Formula	Case	Method	Remark	Result
amorphous In-Ga-Zn oxide (In:Ga:Zn = 4:1:1)	H atom (of a hydroxyl; nearest O at 0.999 and 1.66 Å; its O has In at 2.07 Å (which has 5 O), In at 2.16 Å (6 O)) at interstitial H (charge +1; as a hydroxyl; nearest metals In at 2.7 Å, In at 2.8 Å, In at 2.9 Å, In at 3.0 Å and In at 3.1 Å)	r2SCAN	such values missed their lab check, which had only other elements; a learned potential made the glass; includes a lasting rearrangement of the glass	C_Q(²H) 0.197 MHz; asymmetry η_Q of the quadrupole coupling tensor 0.04
amorphous-phase InGaZnO4	Zn atom (bonded to 4 O; 2.63 Å from the defect) at interstitial H (charge -1; as H on metal; nearest metals In at 1.9 Å, Ga at 2.0 Å, Zn at 2.6 Å, Ga at 3.1 Å and Zn at 3.4 Å)	r2SCAN	such values missed their lab check; a learned potential made the glass; usually not the lowest form at this charge	nuclear quadrupole coupling constant C_Q of ⁶⁷Zn 17.5 MHz; asymmetry η_Q of the quadrupole coupling tensor 0.79
Hf(NMe2)4 adsorbed on β-Si3N4(0001) with 6.0 OH and 6.0 NH per nm²	associative (non-dissociative) adsorption at 0.67 nm⁻²	CCSD(T)-corrected RPA+rSE//r²SCAN+rVV10	not checked against measurements; the cluster correction is less sure than usual; the surface is metastable, as it has a lower form; at best metastable, as a reacted form is lower in r2SCAN+rVV10	E_ads (negative for stable adsorption) -0.84 eV
the gas-phase dissociative ionization e⁻ + W(CO)3 → W(CO)2 + CO⁺ + 2 e⁻	-	PBE0-D3(BJ)//ωB97X-D3(BJ)	not checked against measurements	0 K thermochemical threshold energy 16.95 eV
Al2O3/SiO2 on Si(001)	mean line of the regular O atoms inside the amorphous Al2O3 in a stack	PBEsol ΔSCF on HSE06 geometries	one small model of the interface; includes this model's interface dipole	B.E. of the O 1s photoelectron line w.r.t. E_v of Si, after calibration to one measured line 532.10 eV
fluorinated β-phase Ga2O3(010) with 11.6 F per square nanometre	ligand transfer F* + AlCl(CH3)2 → Cl* + AlF(CH3)2, which hands Cl to a top Ga atom (originally bonded to 3 F and 2 O; already with 2 Cl in place of as many F), 1.37 nm² supercell	r²SCAN+rVV10	the surface is metastable, as it has a lower form	QTAIM charge of the reacting Ga atom in the transition state 1.91 e; QTAIM charge of the reacting F atom in the transition state -0.85 e; QTAIM charge of the reacting Al atom in the transition state 2.44 e; QTAIM charge of the reacting Cl atom in the transition state -0.65 e
gaseous CH2NH2	name: aminomethyl radical	CCSD(T)//ωB97X-D3(BJ)	-	adiabatic ionisation energy 6.22 eV
splitting of surface-bound Mo(NH)Br2 into surface-bound MoNBr2 and one hydrogen adatom on the (001) face of beta-Mo2N terminated by molybdenum and nitrogen	-	rev-vdW-DF2	this method missed its lab check; a lower path, on which other bonds change too, may exist	activation energy (E_a) relative to the adsorbed reactant state 1.19 eV